{"formula": "YVB4", "sg": "P6/mmm", "xc": "PBEsol+DMFT", "largest lasting moment of a d shell in the paramagnet [μB]": 0.085, "largest instantaneous moment of a d shell [μB]": 1.766, "mass enhancement of the quasiparticles": 1.117}
{"formula": "CaZr2Ni2", "sg": "I4/mmm", "xc": "PBEsol+DMFT", "largest lasting moment of a d shell in the paramagnet [μB]": 0.032, "largest instantaneous moment of a d shell [μB]": 1.040, "mass enhancement of the quasiparticles": 1.085}
{"formula": "Gd2MnFe2", "sg": "Immm", "case": "at 7.5 GPa", "xc": "PBEsol+DMFT", "largest lasting moment of a d shell in the paramagnet [μB]": 0.554, "largest instantaneous moment of a d shell [μB]": 2.119, "mass enhancement of the quasiparticles": 1.632}
{"formula": "Hf2VIrO8", "sg": "Cmm2", "case": "on the lattice of Hf2NbIrO8", "xc": "PBEsol+DMFT", "largest lasting moment of a d shell in the paramagnet [μB]": 0.138, "largest instantaneous moment of a d shell [μB]": 1.540}
{"formula": "LaBiFeAlO6", "sg": "R3", "xc": "PBEsol+DMFT", "remark": "not the ground state", "largest lasting moment of a d shell in the paramagnet [μB]": 4.699, "largest instantaneous moment of a d shell [μB]": 4.726}
{"formula": "CuTi2As3", "sg": "P-4m2", "xc": "PBEsol+DMFT", "largest lasting moment of a d shell in the paramagnet [μB]": 0.148, "largest instantaneous moment of a d shell [μB]": 1.603, "mass enhancement of the quasiparticles": 1.141}
{"formula": "TiCoAl2", "sg": "Cmmm", "xc": "PBEsol+DMFT", "largest lasting moment of a d shell in the paramagnet [μB]": 0.329, "largest instantaneous moment of a d shell [μB]": 1.671, "mass enhancement of the quasiparticles": 1.407}
{"formula": "WRuSiGe3", "sg": "Cm", "xc": "PBEsol+DMFT", "largest lasting moment of a d shell in the paramagnet [μB]": 0.101, "largest instantaneous moment of a d shell [μB]": 1.450, "mass enhancement of the quasiparticles": 1.065}
{"formula": "MoAlB4", "sg": "Immm", "xc": "PBEsol+DMFT", "largest lasting moment of a d shell in the paramagnet [μB]": 0.113, "largest instantaneous moment of a d shell [μB]": 1.692, "mass enhancement of the quasiparticles": 1.087}
{"formula": "SrMn2Bi2", "sg": "I4/mmm", "case": "at 0.5 GPa", "xc": "PBEsol+DMFT", "largest lasting moment of a d shell in the paramagnet [μB]": 4.693, "largest instantaneous moment of a d shell [μB]": 4.728}
{"formula": "LuRhF6", "sg": "R-3", "xc": "PBEsol+DMFT", "largest lasting moment of a d shell in the paramagnet [μB]": 0.035, "largest instantaneous moment of a d shell [μB]": 0.781}
{"formula": "CuF3 (copper(III) fluoride)", "sg": "R-3c", "case": "+1.2% biaxial strain in the (10-10) plane", "xc": "PBEsol+DMFT", "largest lasting moment of a d shell in the paramagnet [μB]": 1.784, "largest instantaneous moment of a d shell [μB]": 1.835}